DFT results

- isolated slab with 6 metal-atom layers built from bulk ferroelectric Pca21 ZrO2 in the (100) orientation, polar along c, each face carrying 1 HCl per 26 Å² surface cell: r²SCAN+rVV10 (remark: not checked against measurements) mean bond length of Cl bound to 2 cations (at the surface) 2.61 Å, mean Bader charge of Cl bound to 2 cations (at the surface) -0.65 e, mean bond length of O bound to 2 cations (at the surface) 1.98 Å, mean Bader charge of O bound to 2 cations (at the surface) -1.22 e, mean bond length of O bound to 3 cations (at the surface) 2.13 Å, mean Bader charge of O bound to 3 cations (at the surface) -1.33 e